Sc2Au(101) in Pnma, no. 62
functional: DFT-LDA
electron work function: 3.77 eV